Within rev-vdW-DF2//r2SCAN+rVV10, the reaction O-H* + TiCp(NMe2)3 → O-Ti(C5H5)(NMe2)2* + HNMe2 (first ligand exchange) on α-cristobalite SiO₂(101) with a single-silanol surface concentration of 4.9 × 10¹⁴ cm⁻² (1.63 nm² cell) (remark: not checked against measurements) is found to have a binding energy of the reactant to the surface (negative if bound) of -0.97 eV, a reaction energy from separated reactants to separated products of -1.38 eV, an E_rxn at the preferred site among those considered (non-interacting reactants to non-interacting products) of -1.50 eV and a reaction energy from isolated reactants to adsorbed products (before desorption) of -1.11 eV.
The etch step (*Ge)2GeI2 + I(g) → (*Ge)GeI3 + *Ge• (I• breaking the Ge-Ge back bond; once the site has reacted with 1 HI) on Ge(100) 2×1 with both atoms of every dimer bearing one H (1.28 nm² cell) was studied in HSE06-D3(BJ)//r2SCAN+rVV10 with a ωB97M-V cluster correction (remark: not checked against measurements; without the halogen atom's spin-orbit coupling), where its adsorption energy E_ads prior to reaction, with negative values for exothermic adsorption equals -0.57 eV and its reaction energy from the separated reactants to the product equals -0.73 eV.